Calculated properties

compound, case, functional, remark, lower limit of log_10[R_uptake(Mo(110))/R_uptake(ZrO₂)] at 150 °C, lower limit of log_10[R_uptake(Mo(110))/R_uptake(ZrO₂)] at 250 °C, lower limit of log_10[R_uptake(Mo(110))/R_uptake(ZrO₂)] at 350 °C, upper limit of log10(R_Mo(110)/R_ZrO₂) for uptake at 150 °C, upper limit of log10(R_Mo(110)/R_ZrO₂) for uptake at 250 °C, upper limit of log10(R_Mo(110)/R_ZrO₂) for uptake at 350 °C
"bare Mo(110) versus hydroxylated monoclinic ZrO₂(1̄11), with 4.5 bridging OH per nm²", "initial uptake of tricarbonyl(cycloheptatriene)molybdenum with no inhibitor, partial pressure of the precursor: 10 Pa", transition-state theory on rev-vdW-DF2//r2SCAN+rVV10 (no better than guessing on published processes), "this method missed its lab check on sticking probabilities; first steps on ideal surfaces, not a film's selectivity; the limits are for a further step that takes 1 s or no time; this approach missed its lab check on selectivity; uptake on Mo(110) may be too high", 3.8, 4.3, 4.6, 14.0, 14.9, 15.3